Within DFT-PBE, orthorhombic sodium metatantalate (Pnma) (under uniaxial strain of +2% in the [001] direction, other dimensions fixed) (remark: without LO-TO splitting) is found to have a top optical phonon of 907 cm-1.
Within MACE-MPA-0+D3(BJ) (machine-learned potential), ordered SnSe1.25S0.75 (Cm) (remark: without LO-TO splitting) is found to have a top optical phonon of 285 cm-1.
RuV3O8 (Cmmm) was studied in PET-OMat-S (machine-learned potential) (remark: doubtful: it relaxed to a cell whose proportions differ from the given one's by over 8%; without LO-TO splitting), where its top optical phonon equals 768 cm-1.
ordered Na0.5Li0.5TaO3 (Cmmm) was studied in SevenNet-0 (machine-learned potential) (remark: without LO-TO splitting), where its top optical phonon equals 883 cm-1.
A sheet of TiSSe (+3% biaxial strain in its plane) was studied in DFT-PBEsol (remark: without LO-TO splitting), where its top optical phonon equals 345 cm-1.
Cu2Al3 (P-3m1) ((0001) in-plane biaxial strain of +1.6%) was studied in EAM (force field) (remark: without LO-TO splitting), where its top optical phonon equals 286 cm-1.
Within GFN1-xTB (tight binding), ordered GaAs0.75P0.25 (P-43m) (lattice parameters set to In4As3P values) (remark: without LO-TO splitting) is found to have a top optical phonon of 221 cm-1.
Within r2SCAN+rVV10, 1T-titanium(IV) telluride (remark: without LO-TO splitting) is found to have a top optical phonon of 270 cm-1.
Within DFT-PBE, diamond (carbon) (remark: without LO-TO splitting) is found to have a top optical phonon of 1291 cm-1. Experiment gives it a highest zone-centre phonon of 1332 cm⁻¹ (diamond, single crystal, Raman).
Cd3H4O5 (P-3m1) was studied in rev-vdW-DF2 (remark: without LO-TO splitting), where its top optical phonon equals 3673 cm-1.
InGa2Sb3 (Cmc21) was studied in SevenNet-l3i5 (machine-learned potential) (remark: without LO-TO splitting), where its top optical phonon equals 180 cm-1.
ordered InAs0.5Sb0.5 (P-4m2) (lattice parameters set to In2PSb values) was studied in PET-OMAD-S (machine-learned potential) (remark: without LO-TO splitting), where its top optical phonon equals 217 cm-1.